DFT results

| Crystal | Space group | Case | Theory | Remark | Result |
|---|---|---|---|---|---|
| Ni₂Zn₂Ge (nickel zinc germanide) | - | film with its surfaces parallel to the (101̄0) planes, ~14 Å thick, indexed on the ordered crystal's axes | r²SCAN | - | near-Fermi-level density of states (DOS, window half-width ≈ 0.2 eV) 0.440 states/eV per atom |
| Rh-Co compound Rh₅Co | P3̄m1 | (101̄0)-oriented surface, film thickness 9.2 Å | r2SCAN+rVV10 | - | near-Fermi-level density of states (DOS, window half-width ≈ 0.2 eV) 1.375 states/eV per atom; spin polarization near EF -11.99 %; maximum atom-resolved spin moment 2.217 μ_B |
| Y₂SiS | I4₁/amd | (110)-oriented surface, film thickness 9.9 Å | r2SCAN+SOC | - | near-Fermi-level density of states (DOS, window half-width ≈ 0.2 eV) 0.422 states/eV per atom |
| PtGeSb | P21/c | (010) surface, 12.9 Å film | SG4 | - | near-Fermi-level density of states (DOS, window half-width ≈ 0.2 eV) 0.324 states/eV per atom |
| Sc5Ru4Rh | P4/mmm | (101) surface, 9.3 Å film | r²SCAN | - | near-Fermi-level density of states (DOS, window half-width ≈ 0.2 eV) 0.804 states/eV per atom |
| Ti-Mo-Bi compound Ti₄MoBi | C2/m | - | HSEsol | - | near-Fermi-level density of states (DOS, window half-width ≈ 0.2 eV) 0.397 states/eV per atom |
| HfCoSi3 | Cmmm | (100) surface, 7.6 Å film | vdW-DF-cx | - | near-Fermi-level density of states (DOS, window half-width ≈ 0.2 eV) 0.610 states/eV per atom |
| Ti-Fe-Pt compound TiFePt₂ | I4/mmm | (100)-oriented surface, film thickness 3.8 Å | GGA-PBEsol | doubtful | near-Fermi-level density of states (DOS, window half-width ≈ 0.2 eV) 0.979 states/eV per atom; spin polarization near EF -41.82 %; maximum atom-resolved spin moment 2.734 μ_B |